{"formula": "trigonal CsHgAlF₆", "sg": "P312", "case": "neutral native Hg interstitial (Hgᵢ), 27-atom supercell, elemental reference states", "xc": "r2SCAN+D3(BJ)-ATM", "remark": "doubtful: it includes the strain energy of another functional's geometry", "ΔEf [eV]": 0.35}
{"formula": "Sn2PtS2Se4", "sg": "P3m1", "case": "neutral Se vacancy (site 3 of 4), 63-atom cell, from the pure elements", "xc": "r2SCAN+rVV10", "ΔEf [eV]": 2.44}
{"formula": "tetragonal BaCaCuBiO₅", "sg": "P4mm", "case": "neutral Ca-on-Ba antisite defect (Ca_Ba), 36-atom supercell, elemental reference states", "xc": "HSE06 hybrid DFT", "remark": "doubtful: it includes the strain energy of another functional's geometry", "ΔEf [eV]": 0.29}
{"formula": "hexagonal Zr₅Pb₃Te", "sg": "P6₃/mcm", "case": "neutral vacant Zr site (Va_Zr) (8-fold site), 36-atom supercell, elemental reference states", "xc": "rev-vdW-DF2", "remark": "doubtful: it includes the strain energy of another functional's geometry", "ΔEf [eV]": 2.24}
{"formula": "orthorhombic PdCuSn₄", "sg": "Fmmm", "case": "neutral vacant Pd site (Va_Pd), 24-atom supercell, elemental reference states", "xc": "BEEF-vdW", "remark": "doubtful: it includes the strain energy of another functional's geometry", "ΔEf [eV]": 0.94}
{"formula": "monoclinic Ge₇S₃Se₄", "sg": "Cm", "case": "neutral vacant Se site (Va_Se) (site 3 of 4), 42-atom supercell, elemental reference states", "xc": "DFT (PBEsol)", "ΔEf [eV]": 2.48}
{"formula": "cubic TiFe₇", "sg": "Im3̄m", "case": "neutral vacant Fe site (Va_Fe) (next to 6 Fe and 2 Ti), Ti-rich limit, 32-atom supercell", "xc": "mBEEF", "remark": "doubtful: it includes the strain energy of another functional's geometry", "ΔEf [eV]": 1.55}
{"formula": "tetragonal In₆AsSb₅", "sg": "P4mm", "case": "neutral As-on-Sb antisite defect (As_Sb) (site 2 of 5), 24-atom supercell, elemental reference states", "xc": "HSE06 hybrid DFT", "remark": "doubtful: it includes the strain energy of another functional's geometry", "ΔEf [eV]": 0.05}
{"formula": "trigonal Ba₃ScFe₂O₉", "sg": "P3̄m1", "case": "neutral vacant Fe site (Va_Fe), 30-atom supercell, elemental reference states", "xc": "r2SCAN+rVV10", "ΔEf [eV]": 8.36}
{"formula": "LaAg9Zn3", "sg": "P-1", "case": "neutral Zn interstitial, 26-atom cell, from the pure elements", "xc": "DFT (PBEsol)", "ΔEf [eV]": 1.26}
{"formula": "monoclinic InAl₅P₅Sb", "sg": "Cm", "case": "neutral vacant P site (Va_P) (site 3 of 5), 36-atom supercell, elemental reference states", "xc": "optPBE-vdW", "ΔEf [eV]": 4.04}
{"formula": "Mo3VS4Te4", "sg": "Imm2", "case": "neutral S vacancy (next to 3 Mo), 24-atom cell, from the pure elements", "xc": "DFT-LDA", "remark": "doubtful: it includes the strain energy of another functional's geometry", "ΔEf [eV]": 4.26}
{"formula": "BaZn2GaP", "sg": "I4mm", "case": "neutral P vacancy, 25-atom cell, from the pure elements", "xc": "OFR2", "remark": "doubtful: it includes the strain energy of another functional's geometry", "ΔEf [eV]": 2.12}
{"formula": "cubic MgTiPtPd", "sg": "F4̄3m", "case": "neutral Pt-on-Pd antisite defect (Pt_Pd), 32-atom supercell, elemental reference states", "xc": "r2SCAN meta-GGA", "ΔEf [eV]": -0.53}
{"formula": "monoclinic Co₃Ni₇", "sg": "C2/m", "case": "neutral vacant Co site (Va_Co) (next to 12 Ni), Ni-rich limit, 30-atom supercell", "xc": "HSE06 hybrid DFT", "remark": "doubtful: it includes the strain energy of another functional's geometry", "ΔEf [eV]": 1.34}
{"formula": "rhombohedral La₂AsTe", "sg": "R3̄m", "case": "neutral vacant As site (Va_As), 28-atom supercell, elemental reference states", "xc": "rMS-RPBEl", "remark": "doubtful: it includes the strain energy of another functional's geometry", "ΔEf [eV]": 4.02}